{"compound": "InLiBr₂I₂", "space_group": "P2/m", "system": "+2% biaxial strain in the (100) plane, other dimensions held", "method": "PBE+D3(BJ)", "energy relative to the unstrained structure [meV atom⁻¹]": 3.315, "mean biaxial stress (tension positive) [GPa]": 0.906}
{"compound": "PbCu₂GeSe₄", "space_group": "I4̄", "system": "-3% biaxial strain in the (001) plane", "method": "GGA-PBE", "energy relative to the unstrained structure [meV atom⁻¹]": 6.916, "mean biaxial stress (tension positive) [GPa]": -1.420}